Computed values

ZnInAlO4 in Imma | PBEsol | theoretical E$_g$^dir 1.871 eV